Computed values

Si dangling bond (backed by three C) with added NH2 near the interface of nitrided SiO2 on the polar faces of 4H-SiC, 0.7 Å into 4H-SiC from interface 1, Si face (0001) of 4H-SiC against nitrided SiO2 | HISS (remark: one site in one model; shallow levels aren't counted; a lower structure may be missing; its depth differs with its charge) | charge state stable throughout the bandgap of 4H-SiC 0.00 e